Simulation summary

Task: estimate the r2SCAN+rVV10 result for a neutral Ba vacancy in BaAu2S2 (space group I41/amd) (Ba-rich).
Answer: defect formation enthalpy ΔH_f 7.14 eV

Task: estimate the DFT-r2SCAN result for a V_O^0 center in wolframite-type gallium orthotantalate (site 4g at 0.27 0.39 0.42, O-rich).
Answer: defect formation enthalpy ΔH_f 5.71 eV